Simulation summary

PBEsol run on A15 trimolybdenum silicide [Pm-3n, cubic] finished: near-Fermi-level density of states (DOS, window half-width ≈ 0.4 eV) = 0.483 states/eV per atom, arithmetic mean of the Voigt and Reuss shear moduli = 139.6 GPa, E_Hill = 356.9 GPa, elastic modulus C11 = 502.1 GPa, elastic modulus C12 = 151.6 GPa, elastic modulus C44 = 119.8 GPa; vs experiment: Young's modulus 295 GPa (A15), C11 505 GPa (single crystal, nanoindentation), C44 130 GPa (single crystal, nanoindentation)